r2SCAN predicts that Ru₁₃Ir₃ (space group No. 123) has a density of 13.73 g/cm³, a mean distance to the nearest neighbour of 2.660 Å, a lattice constant a of 6.488 Å, a lattice constant c of 5.431 Å and a mean distance from the Ru site to its first shell of neighbours of 2.792 Å.

r2SCAN predicts that Nb₃VS₁₀ (space group No. 6) has a density of 2.720 g/cm³, a mean distance to the nearest neighbour of 2.221 Å, a lattice constant a of 6.147 Å, a lattice constant b of 4.493 Å, a lattice constant c of 14.38 Å and a β of the conventional cell of 90.11 °.

r2SCAN gives Ga₈Bi₄As₃Sb (space group No. 156) a density of 6.439 g/cm³, a mean distance to the nearest neighbour of 2.583 Å, a lattice constant a of 4.282 Å, a lattice constant c of 28.26 Å and a mean distance from the Bi site to its 4 nearest neighbours of 2.697 Å.

HSE06 predicts that BaZrTi₂O₇ (space group No. 5) has a density of 4.308 g/cm³, a mean distance to the nearest neighbour of 1.897 Å, a lattice constant a of 7.516 Å, a lattice constant b of 9.119 Å, a lattice constant c of 4.984 Å and a β of the conventional cell of 100.1 °.

As measured, unstrained GaN (zincblende, F-43m) has a density of 6.095 g/cm³. HSE06 gives zincblende gallium nitride (space group No. 216) (-0.8% axial strain in the [110] direction) a density of 6.140 g/cm³, a mean distance to the nearest neighbour of 1.943 Å, a shortest distance from N to its first shell of neighbours of 1.943 Å, a longest distance from N to its first shell of neighbours of 1.947 Å and a mean transverse strain of 0.197 %.

r2SCAN gives Nb3Rh (space group Cmcm) a density of 9.449 g/cm³, a mean distance to the nearest neighbour of 2.777 Å, a lattice constant a of 6.451 Å, a lattice constant b of 9.157 Å, a lattice constant c of 4.541 Å and a mean distance from the Nb site to its 14 nearest neighbours of 2.979 Å.

r2SCAN gives CuNi₂InSb (space group No. 156) a density of 8.787 g/cm³, a mean distance to the nearest neighbour of 2.529 Å, a lattice constant a of 4.168 Å, a lattice constant c of 5.244 Å and a mean distance from the Cu site to its 11 nearest neighbours of 2.753 Å.

PBEsol gives LiAg₃C₄N₄S₄ (space group No. 1) a density of 3.374 g/cm³, a mean distance to the nearest neighbour of 1.518 Å, a lattice constant a of 6.104 Å, a lattice constant b of 6.160 Å, a lattice constant c of 7.743 Å and a mean distance from the Li site to its first shell of neighbours of 1.950 Å.

PBEsol gives Cu7Au2 (space group P-31m) a density of 12.04 g/cm³, a mean distance to the nearest neighbour of 2.534 Å, a lattice constant a of 4.600 Å, a lattice constant c of 6.313 Å and a mean distance from the Cu site to its 12 nearest neighbours of 2.621 Å.

HSE06 gives K2SrZn2Se3S (space group P1) (P1 order with 41% unlike pairs) a density of 3.686 g/cm³, a mean distance to the nearest neighbour of 2.693 Å, a lattice constant a of 8.215 Å, a lattice constant b of 8.323 Å and a lattice constant c of 8.380 Å.

r2SCAN predicts that VMo₂Mn₆Si₃ (space group No. 12) has a density of 7.830 g/cm³, a mean distance to the nearest neighbour of 2.454 Å, a lattice constant a of 8.122 Å, a lattice constant b of 5.638 Å, a lattice constant c of 6.347 Å and a β of the conventional cell of 106.6 °.

PBEsol predicts that FeRh₂Al (space group No. 123) has a density of 9.190 g/cm³, a mean distance to the nearest neighbour of 2.564 Å, a lattice constant a of 2.956 Å, a lattice constant c of 5.970 Å and a mean distance from the Al site to its 14 nearest neighbours of 2.734 Å.

r2SCAN+D3(BJ) gives Hf2SSe3 (space group Fmm2) a density of 8.829 g/cm³, a mean distance to the nearest neighbour of 2.652 Å, a lattice constant a of 6.169 Å, a lattice constant b of 8.263 Å, a lattice constant c of 9.239 Å and a mean distance from the Hf site to its 4 nearest neighbours of 2.686 Å.

HSE06 predicts that lithium hexahydridoplatinate(IV) (space group No. 225) (-1% axial strain in the [110] direction) has a density of 4.861 g/cm³, a mean distance to the nearest neighbour of 1.785 Å, a shortest distance from H to its first shell of neighbours of 1.629 Å, a longest distance from H to its first shell of neighbours of 1.629 Å and a mean transverse strain of 0.173 %.

HSE06 predicts that BaNa2GeSSe3 (space group Cmc21) has a density of 4.015 g/cm³, a mean distance to the nearest neighbour of 2.522 Å, a lattice constant a of 10.86 Å, a lattice constant b of 9.964 Å and a lattice constant c of 8.025 Å.

HSE06 gives Li₂HgBr₄ (space group No. 40) a density of 4.195 g/cm³, a mean distance to the nearest neighbour of 2.518 Å, a lattice constant a of 8.494 Å, a lattice constant b of 8.524 Å and a lattice constant c of 11.68 Å.

r2SCAN predicts that Ru₄CoPt₃Al₈ (space group No. 139) has a density of 9.886 g/cm³, a mean distance to the nearest neighbour of 2.541 Å, a lattice constant a of 8.335 Å, a lattice constant c of 6.114 Å and a mean distance from the Co site to its 8 nearest neighbours of 2.517 Å.

r2SCAN predicts that In4BSb5 (space group R-3m) has a density of 6.970 g/cm³, a mean distance to the nearest neighbour of 2.890 Å, a lattice constant a of 4.099 Å, a lattice constant c of 52.99 Å and a mean distance from the B site to its 6 nearest neighbours of 2.664 Å.

r2SCAN gives AuIn₅ (space group No. 65) a density of 8.781 g/cm³, a mean distance to the nearest neighbour of 3.052 Å, a lattice constant a of 4.434 Å, a lattice constant b of 13.18 Å, a lattice constant c of 4.989 Å and a mean distance from the Au site to its 12 nearest neighbours of 3.216 Å.

rVV10 gives SnSeTe (space group No. 12) a density of 6.065 g/cm³, a mean distance to the nearest neighbour of 2.927 Å, a lattice constant a of 13.13 Å, a lattice constant b of 4.231 Å, a lattice constant c of 7.348 Å and a β of the conventional cell of 119.2 °.

PBEsol gives MnNi₃ (space group No. 59) a density of 8.904 g/cm³, a mean distance to the nearest neighbour of 2.461 Å, a lattice constant a of 4.026 Å, a lattice constant b of 4.959 Å, a lattice constant c of 4.315 Å and a mean distance from the Ni site to its 12 nearest neighbours of 2.478 Å.

In experiments on MnCo2Si (Fm-3m), a = 5.654 Å (L21, 298 K). r2SCAN predicts that Heusler MnCo2Si (space group Fm-3m) has a density of 7.658 g/cm³, a mean distance to the nearest neighbour of 2.419 Å, a lattice constant a of 5.585 Å and a mean distance from the Co site to its 8 nearest neighbours of 2.419 Å.

HSE06 gives CdHg₂ZnTe₄ (space group No. 160) a density of 6.705 g/cm³, a mean distance to the nearest neighbour of 2.773 Å, a lattice constant a of 4.567 Å, a lattice constant c of 44.80 Å and a mean distance from the Cd site to its 4 nearest neighbours of 2.824 Å.

r2SCAN gives ZrRhGa (space group No. 187) a density of 8.674 g/cm³, a mean distance to the nearest neighbour of 2.663 Å, a lattice constant a of 4.364 Å, a lattice constant c of 3.062 Å and a shortest distance from Rh to another atom of 2.520 Å.

HSE06 predicts that CsMg₃ZnNAs₂ (space group No. 25) has a density of 4.044 g/cm³, a mean distance to the nearest neighbour of 2.582 Å, a lattice constant a of 4.021 Å, a lattice constant b of 4.265 Å, a lattice constant c of 10.42 Å and a mean distance from the N site to its 8 nearest neighbours of 2.493 Å.

r2SCAN gives Sc6AlGaN8 (space group C2) a density of 4.573 g/cm³, a mean distance to the nearest neighbour of 2.175 Å, a lattice constant a of 10.80 Å, a lattice constant b of 6.280 Å, a lattice constant c of 5.421 Å and a β of the conventional cell of 109.2 °.

r2SCAN predicts that Mg₂CdCu₄O₇ (space group No. 160) has a density of 5.211 g/cm³, a mean distance to the nearest neighbour of 1.964 Å, a lattice constant a of 3.230 Å, a lattice constant c of 55.79 Å and a mean distance from the Cu site to its 4 nearest neighbours of 1.951 Å.

When FeSiO3 (ferrosilite, orthorhombic, Pbca) is measured, the density is 3.96 g/cm³. r2SCAN+rVV10 predicts that ferrous metasilicate (space group No. 51) has a density of 3.609 g/cm³, a mean distance to the nearest neighbour of 1.701 Å, a lattice constant a of 9.932 Å, a lattice constant b of 2.883 Å, a lattice constant c of 4.240 Å and a mean distance from the Fe site to its 4 nearest neighbours of 1.973 Å.

PBEsol gives UMn₂Sn₂ (space group No. 139) (remark: not the ground state) a density of 9.911 g/cm³, a mean distance to the nearest neighbour of 2.697 Å, a lattice constant a of 4.034 Å, a lattice constant c of 12.05 Å and a mean distance from the Sn site to its 5 nearest neighbours of 2.625 Å.

rev-vdW-DF2 gives chromium disulfide (space group No. 227) a density of 3.726 g/cm³, a mean distance to the nearest neighbour of 2.339 Å, a lattice constant a of 9.390 Å and a shortest distance from Cr to another atom of 2.339 Å.

r2SCAN predicts that Cu₄P₆N₁₂O (space group No. 217) has a density of 4.076 g/cm³, a mean distance to the nearest neighbour of 1.707 Å, a lattice constant a of 7.982 Å and a mean distance from the Cu site to its 4 nearest neighbours of 2.031 Å.

PBEsol predicts that MnCo₇ (space group No. 187) (remark: doubtful) has a density of 9.411 g/cm³, a mean distance to the nearest neighbour of 2.423 Å, a lattice constant a of 4.925 Å, a lattice constant c of 3.927 Å and a mean distance from the Mn site to its 12 nearest neighbours of 2.445 Å.